Computed values

Q: What does band alignment (HSE06, as a correction to r2SCAN+rVV10) give for the (100) surface plane of barium bismuth oxide (Ba2Bi2O5) (space group P2_1/c, No. 14)?
A: The HSE06 driving force for photocatalytic H₂ evolution at pH 7 is 1.60 eV, the depth of the valence band edge below the water oxidation level at pH 7 with the HSE06 hybrid functional is 0.06 eV and the lesser of the H₂ and O₂ evolution margins in neutral water at the lowest-energy facet with the HSE06 hybrid functional is 0.06 eV.

Q: What does band alignment (HSE06, as a correction to r2SCAN+rVV10) give for the (100) surface plane of cesium magnesium phosphide (CsMg4P3) (space group P4/mmm, No. 123) (against: water)?
A: The HSE06 driving force for photocatalytic H₂ evolution at pH 7 is 0.73 eV, the depth of the valence band edge below the water oxidation level at pH 7 with the HSE06 hybrid functional is 0.07 eV and the lower of the HSE06 driving forces for hydrogen and oxygen evolution at pH 7 is 0.07 eV.

Task: estimate the band alignment (HSE06, as a correction to r2SCAN+rVV10) result for the (110) surface plane of strontium calcium titanium oxide (Sr2CaTi3O9) (space group P4/mmm, No. 123) (remark: about 1.5 eV more on a face of like energy; the crystal distorts in a learned potential).
Answer: HSE06 driving force for photocatalytic H₂ evolution at pH 7 0.22 eV

Q: What does band alignment (HSE06, as a correction to r2SCAN+rVV10) give for the (100) surface plane of bismuth sulfide (Bi2S3) (space group Pnma, No. 62)?
A: The HSE06 driving force for photocatalytic H₂ evolution at pH 7 is -0.12 eV, the depth of the valence band edge below the water oxidation level at pH 7 with the HSE06 hybrid functional is 0.75 eV and the lesser of the H₂ and O₂ evolution margins in neutral water at the lowest-energy facet with the HSE06 hybrid functional is -0.12 eV.

Q: What does band alignment (HSE06, as a correction to r2SCAN+rVV10) give for the (100) surface plane of calcium titanium oxide (Ca3Ti2O7) (space group Cmc2_1, No. 36)?
A: The HSE06 driving force for photocatalytic H₂ evolution at pH 7 is 2.78 eV, the depth of the valence band edge below the water oxidation level at pH 7 with the HSE06 hybrid functional is 0.06 eV and the lesser of the H₂ and O₂ evolution margins in neutral water at the lowest-energy facet with the HSE06 hybrid functional is 0.06 eV.

Q: What does band alignment (HSE06, as a correction to r2SCAN+rVV10) give for cubic BAs(110) surface (space group F-43m, No. 216)?
A: The HSE06 driving force for photocatalytic H₂ evolution at pH 7 is 0.41 eV, the depth of the valence band edge below the water oxidation level at pH 7 with the HSE06 hybrid functional is 0.18 eV and the lesser of the H₂ and O₂ evolution margins in neutral water at the lowest-energy facet with the HSE06 hybrid functional is 0.18 eV.

Q: What does band alignment (HSE06, as a correction to r2SCAN+rVV10) give for the (111) surface plane of potassium phosphide (K2P3) (space group Fmmm, No. 69)?
A: The HSE06 driving force for photocatalytic H₂ evolution at pH 7 is 2.39 eV, the depth of the valence band edge below the water oxidation level at pH 7 with the HSE06 hybrid functional is -2.35 eV and the lesser of the H₂ and O₂ evolution margins in neutral water at the lowest-energy facet with the HSE06 hybrid functional is -2.35 eV.

Q: What does band alignment (HSE06, as a correction to r2SCAN+rVV10) give for Zn2Si2As3P(11-1) surface (space group C2, No. 5) (remark: about 0.3 eV more on a face of like energy)?
A: The HSE06 driving force for photocatalytic H₂ evolution at pH 7 is 0.29 eV.

Q: What does band alignment (HSE06, as a correction to r2SCAN+rVV10) give for chalcopyrite CuInTe2(110) surface?
A: The HSE06 driving force for photocatalytic H₂ evolution at pH 7 is -0.10 eV, the depth of the valence band edge below the water oxidation level at pH 7 with the HSE06 hybrid functional is -0.11 eV and the lesser of the H₂ and O₂ evolution margins in neutral water at the lowest-energy facet with the HSE06 hybrid functional is -0.11 eV.

Task: estimate the band alignment (HSE06, as a correction to r2SCAN+rVV10) result for the (001) surface of Ba2CaTi3O9 (space group P4/mmm) (remark: from the mean of two faces 3.3 eV apart; about 1.8 eV less on a face of like energy; the crystal distorts in a learned potential).
Answer: HSE06 driving force for photocatalytic H₂ evolution at pH 7 2.10 eV

Task: estimate the band alignment (HSE06, as a correction to r2SCAN+rVV10) result for B3 MgS(110) surface (atoms: as cut, against: water).
Answer: HSE06 driving force for photocatalytic H₂ evolution at pH 7 2.66 eV, depth of the valence band edge below the water oxidation level at pH 7 with the HSE06 hybrid functional 0.84 eV and lower of the HSE06 driving forces for hydrogen and oxygen evolution at pH 7 0.84 eV

Task: estimate the band alignment (HSE06, as a correction to r2SCAN+rVV10) result for the (111) surface of Cs2NaRhF6 (space group Fm-3m) (remark: about 1.7 eV less on a face of like energy).
Answer: HSE06 driving force for photocatalytic H₂ evolution at pH 7 2.96 eV